First-principles data

Task: estimate the HSE06-D3(BJ)//r²SCAN+rVV10 result for the reaction O-H* + WF6 → O-WF5* + HF (first ligand exchange) on α-quartz SiO2(0001) with 9.7 geminal silanols per nm² (1.44 nm² cell) (remark: r2SCAN+rVV10 missed its lab check on barriers; a lower path may exist).
Answer: activation barrier (from the adsorbed state) 0.90 eV, transition-state energy (relative to the separated reactants) 0.57 eV, reverse barrier (from an intermediate) 0.35 eV and overall barrier (largest rise from any state to a later one, desorption included) 0.90 eV